An ordered monolayer of C6H6O (R-OH → RO* + H*, R = phenyl, H* on a surface anion) on bare tetragonal SrTiO3(001), SrO-ended (3.3 molecules per nm², 1 per cell) was studied in BEEF-vdW on rev-vdW-DF2 geometries (remark: not checked against measurements), where its per-molecule reaction energy ΔEr (from the uncoated surface and gaseous reactant, ΔEr < 0 favorable) equals -1.61 eV.

Within HSE06 hybrid DFT, one N atom replacing one O atom in amorphous Ga-Zn oxide (Ga:Zn atomic ratio 5:1) (remark: a learned potential made the glass; not checked against measurements, and a related check on crystals missed; a single hole may be bound too weakly) is found to have a standard deviation among sites of the thermodynamic charge transition level (+1/0) of 0.47 eV, a standard deviation among sites of the thermodynamic charge transition level (0/-1) of 0.23 eV, a standard deviation over sites of the (+1/0) transition level above the valence band maximum of 0.47 eV and a standard deviation over sites of the (0/-1) transition level above the valence band maximum of 0.28 eV.

An ordered monolayer of the sulfonic acid C6H6O3S (R-SO3H → RSO3* + ½ H2, R = phenyl) on bare Ir(111) substrate (5.24 molecules per nm², 2 per cell) was studied in rev-vdW-DF2 (remark: this kind of calculation missed its lab check; such tilts were far too large), where its average tail tilt angle from the surface normal equals 0.5 deg.

Within DFT (PBEsol), the band of the Ga-O stretch of O bonded to Ga and Si (one mode per cell) at the reacting site after the step O-SiH3* + H2O → O-SiH2(OH)* + H2 (earlier: SiH3(NiPr2) binds at O-H and loses NiPr2 as HNiPr2) on amorphous InGaZnO4 with 6.9 OH per nm² (1.2 nm² cell) (remark: one small patch, and a learned potential made the glass; the product may have lower forms) is found to have an average bond length for the stretching mode of 1.799 Å.

Within HSE06 hybrid DFT, the V_{C}-Mg_{C} associate in cubic diamond (C) (charge -2, spin 1, about D3d symmetry, nucleus: C with 4 C at 1.53 to 1.55 Å, 2.43 Å from the atom with the most spin, mean of 6 alike) is found to have a principal ¹³C hyperfine coupling constant of smallest magnitude of 5.24 MHz, a middle principal component of the carbon-13 HFC tensor (ordered by magnitude) of 5.25 MHz, a ¹³C hyperfine principal value Azz (largest in magnitude) of 8.54 MHz and a core spin-polarisation contribution to the ¹³C Fermi contact term of -1.00 MHz.

Within HISS + transition-state theory with a kT/h prefactor, a Ga DB backed by three As atoms near the GaAs(110)/HfO₂ interface (1.0 Å into the GaAs from interface 1, the upper (110) face of GaAs against HfO2, total charge +1, reaction: Ga-H + H on an anion → bare Ga + H2) (remark: one path at one site in one model; the reactants have a lower arrangement; not checked against measurements) is found to have a log10(kf/s⁻¹) with zero-point energy correction at 125 °C of 6.5 and a log10(kf/s⁻¹) with zero-point energy correction at 400 °C of 9.4.

Within r2SCAN+rVV10 on r2SCAN geometries, amorphous GeO₂ with one added Ir atom (charge +1, mean over cells) (remark: not checked against measurements; a learned potential made the glass; a lower path may be missing; a saddle is unconfirmed) is found to have an activation barrier for moving 10 Å from the ground-state site of 2.52 eV.

Within HSE06 on r2SCAN+rVV10 geometries, polar orthorhombic (Pca21) ZrO₂ with Ba on 6.25% of the cation sites and Nb on 12.5% of the cation sites (stress-free, one quasi-random Zr26Nb4Ba2O64 cell) (remark: not checked against measurements) is found to have a calculated E_gap (counting any defect levels) of 3.98 eV.